* Co6SiSb (P4/mmm), under uniaxial strain of -2.25% in the [001] direction: r2SCAN theoretical band gap 0.00 eV
* Co6Pd2FeNi (Amm2): EAM (force field) volume 12.0 Å³ per atom
* A15 Mo3Sn: RPA@r2SCAN formation energy -0.02 eV per atom
* Co4Fe3Ni (P-4m2): MEAM (force field) volume 11.4 Å³ per atom
* arsenic pentachloride (AsCl5) (P63/mmc), in the SbCl5 lattice: PBE0 theoretical smallest direct gap 3.635 eV
* Mg5ZnSe3Te3 (P3m1): PBEsol electron effective mass 0.17 electron masses
* CdSn3Se4 (R-3m): HSE06 theoretical band gap 0.15 eV
* Ca4Ni4Si3Ge (R3), +4.5% biaxial strain parallel to (0001): PBEsol volume 19.7 Å³ per atom
* Li3MgRh4Zn4 (Cm): r2SCAN elastic Debye temperature 327.3 K
* Ni2RuAl4 (R3m): r2SCAN volume 13.5 Å³ per atom
* LuPd3Au (P-1): PBEsol theoretical band gap 0.00 eV
* NaSr2Fe2N3 (Cc), on the lattice of NaBa2Fe2N3: PBEsol+DMFT largest lasting moment of a d shell in the paramagnet 2.944 μB, largest instantaneous moment of a d shell 3.152 μB
* Lu3NiGa2Ge3 (P-62m): r2SCAN density of states within about 0.2 eV of the Fermi level 0.451 states/eV per atom
* Ir7Fe2 (P-31m): PBEsol (remark: not the ground state) magnetic moment 0.45 μB per atom
* Ru3Ni2Cu (P3m1): PBEsol volume 12.3 Å³ per atom
* LiPt4PdSb (P4/mmm): HSE06 (remark: doubtful: it includes the strain energy of another functional's geometry) formation energy -0.48 eV per atom